Computed values

We ran r²SCAN+SOC on Au$_{2}$Se$_{3}$ (C2/c, #15) and found that its energy separation of the spin-split valence bands is 0.00 meV, its valence-band spin-splitting constant is 0.00 eV Å, its SOC-induced conduction-band spin splitting is 0.00 meV and its spin-splitting coefficient α$_{CB}$ is 0.00 eV Å.